Within r2SCAN shifted to the HSE06 gap, tetragonal Na1 P1 Zn1 (P4/nmm, #129) is found to have an index of refraction at 589 nm for light polarized perpendicular to the c-axis of 3.18 and a refractive index n_c at 589 nm of 2.94.
rhombohedral K4 O8 Pb3 (R-3m, #166) was studied in r2SCAN shifted to the HSE06 gap, where its index of refraction at 589 nm for light polarized perpendicular to the c-axis equals 2.22 and its refractive index n_c at 589 nm equals 2.04.
trigonal ferric chloride (P312, #149) was studied in r2SCAN+U+rVV10 shifted to the HSE06 gap, where its index of refraction at 589 nm for light polarized perpendicular to the c-axis equals 2.28 and its refractive index n_c at 589 nm equals 2.13.
monoclinic C2H5N4O3PZn (C2/c, #15) was studied in r2SCAN+rVV10 shifted to the HSE06 gap, where its principal refractive index at 589 nm (axis close to the bc-plane normal) equals 1.52, its RI at 589 nm (8° from the c axis) equals 1.66 and its RI at 589 nm (along b) equals 1.89.
trigonal Cu2 O4 Sc1 Y1 (P-3m1, #164) was studied in r2SCAN shifted to the HSE06 gap, where its index of refraction at 589 nm for light polarized perpendicular to the c-axis equals 2.28 and its refractive index n_c at 589 nm equals 2.09.
delafossite LaCuO2 was studied in r2SCAN shifted to the HSE06 gap, where its index of refraction at 589 nm for light polarized perpendicular to the c-axis equals 2.16 and its refractive index n_c at 589 nm equals 2.01.
Within r2SCAN+U+rVV10 shifted to the HSE06 gap, trigonal Br7 Cr3 Se1 (P3m1, #156) is found to have an index of refraction at 589 nm for light polarized perpendicular to the c-axis of 2.58 and a refractive index n_c at 589 nm of 2.40.
Within r2SCAN+rVV10 shifted to the HSE06 gap, monoclinic Al1 Cd1 Cu1 Te3 (Cm, #8) is found to have a RI at 589 nm (along b) of 2.99, a refractive index n at 38° from [100] (λ = 589 nm) of 3.24 and a RI at 589 nm (12° from the c axis) of 3.26.
Within r2SCAN+rVV10 shifted to the HSE06 gap, orthorhombic Au2 O7 Se2 (Pba2, #32) is found to have an index of refraction for a-polarized light (589 nm) of 2.37, a RI at 589 nm (along b) of 2.39 and a refractive index n_c at 589 nm of 2.11.
Within r2SCAN shifted to the HSE06 gap + SOC, orthorhombic Be1 Na1 Sc1 Te3 (Cmcm, #63) is found to have an index of refraction for a-polarized light (589 nm) of 3.36, a RI at 589 nm (along b) of 2.94 and a refractive index n_c at 589 nm of 3.57.
Within r2SCAN+rVV10 shifted to the HSE06 gap, triclinic Cd1 H2 S2 (P-1, #2) is found to have an index of refraction at 589 nm along a principal axis tilted 18° from b of 2.06, a refractive index n at 35° from [100] (λ = 589 nm) of 2.08 and a RI at 589 nm (20° from the c axis) of 2.12.
monoclinic Cl8 K2 Sr1 U1 (P2/m, #10) was studied in r2SCAN+U shifted to the HSE06 gap, where its refractive index n at 38° from [100] (λ = 589 nm) equals 1.60, its RI at 589 nm (along b) equals 1.64 and its RI at 589 nm (41° from the c axis) equals 1.65.
triclinic Cl12 Cu5 Pd1 (P-1, #2) was studied in r2SCAN+rVV10 shifted to the HSE06 gap, where its index of refraction at 589 nm along a principal axis tilted 55° from b equals 1.93, its principal refractive index at 589 nm (axis nearly normal to the ab plane) equals 2.13 and its index of refraction at 589 nm along a principal axis tilted 35° from b equals 2.46.
Within r2SCAN shifted to the HSE06 gap, KVO2(SeO4)·H2O (P21/c) is found to have a RI at 589 nm (along b) of 1.74, an index of refraction for a-polarized light (589 nm) of 1.78 and a refractive index at 589 nm normal to the ab plane of 1.95.
Within r2SCAN shifted to the HSE06 gap, PdTiO4 (I41md) is found to have an index of refraction at 589 nm for light polarized perpendicular to the c-axis of 3.05 and a refractive index n_c at 589 nm of 3.24.
monoclinic Bi1 Br1 Cd1 Se2 (C2/m, #12) was studied in r2SCAN+rVV10 shifted to the HSE06 gap, where its RI at 589 nm (36° from the c axis) equals 3.12, its refractive index n at 35° from [100] (λ = 589 nm) equals 3.56 and its RI at 589 nm (along b) equals 3.71.